DFT results

Compound; Symmetry; Theory; Volume [Å³ per atom]
HfTi3O8; Immm; PET-OMAD-S (machine-learned potential); 10.8